DFT results

compound; space group; case; theory; result
Al2TeSe; P-6m2, #187; under +3% shear between [11-20] and [0001]; PBE+D3(BJ); "hole mass (harmonic mean over directions) 0.325 m_e; energy relative to the unstrained cell 0.683 meV/atom; shear stress 0.265 GPa"
Ba2HfPbO6; P4/mmm, #123; -; r2SCAN; hole mass (harmonic mean over directions) 0.636 m_e